DFT results

## Hf4MnIn3 (P4/mmm, tetragonal)
r2SCAN results
n(Hf 5d) per atom summed over filled states: 3.1
Hf 5d-band center vs. EF (occupied states): -1.81 eV
n(Mn 3d) per atom summed over filled states: 5.5
Mn 3d-band center vs. EF (occupied states): -2.70 eV
n(In 5s) per atom summed over filled states: 1.0
In 5s-band center vs. EF (occupied states): -6.32 eV

## RbKBe2Cl6 (C2/c)
r2SCAN+rVV10 results
average Bader charge of Rb: 0.88 e
average Bader charge of K: 0.88 e
average Bader charge of Be: 1.72 e
average Bader charge of Cl: -0.87 e

## MgNi3Sn3 (R-3)
r2SCAN results
DOS at the Fermi level: 0.32 per eV per atom

## Cs2C2 (P-62m)
r2SCAN results
ρ: 3.77 g/cc

## Sr2Co2Si2C (C2/m)
r2SCAN results
computed energy band gap: 0.0 eV

## C13H11AgClN3 (P-1, triclinic)
r2SCAN+rVV10 results
electron effective mass for density of states calculations: 6.4 m₀
effective conduction band density of states (300 K): 4.1e+20 cm^-3
energy offset of the second conduction band from the first: 0.02 eV
hole effective mass: 9.5 m₀
DOS effective mass m*_DOS (holes): 7.2 m₀
effective density of states for holes at T = 300 K: 4.8e+20 cm^-3

## Cs3MnF7 (P4/mbm, tetragonal)
r2SCAN+U results
average Bader volume of Cs: 34.4 Å^3
average Bader volume of Mn: 6.2 Å^3
average Bader volume of F: 15.4 Å^3

## GdCuO3 (R-3c, rhombohedral)
r2SCAN results
electron effective mass for density of states calculations: 5.8 m₀
effective conduction band density of states (300 K): 3.5e+20 cm^-3
CB1–CB2 separation within the CBM spin channel: 0.59 eV
hole effective mass: 0.75 m₀
DOS effective mass m*_DOS (holes): 2.5 m₀
effective density of states for holes at T = 300 K: 9.8e+19 cm^-3

## La2Mg4RuCu (Amm2)
r2SCAN results
mean atomic volume: 23 Å³ per atom

## LaYAlGe (Amm2, orthorhombic)
r2SCAN results
product of resistivity and electron mean free path along the least favourable axis: 41.6 ×10⁻¹⁶ Ω m²
current spin polarization: 38 %

## Sr8SnBi5 (I-4, tetragonal)
r2SCAN+rVV10 results
n(Sn 5s) per atom summed over filled states: 1.8
Sn 5s-band center vs. EF (occupied states): -6.81 eV
n(Sn 5p) per atom summed over filled states: 3.5
Sn 5p-band center vs. EF (occupied states): -1.29 eV
n(Bi 6s) per atom summed over filled states: 1.8
Bi 6s-band center vs. EF (occupied states): -9.82 eV

## HoErNCl3 (C2/m, monoclinic)
r2SCAN+rVV10 results
electron effective mass along [010]: 0.86 m₀
conduction-band effective mass at 14° from the a axis: 1.4 m₀
electron mass 14° off the ab-plane normal: 4.3 m₀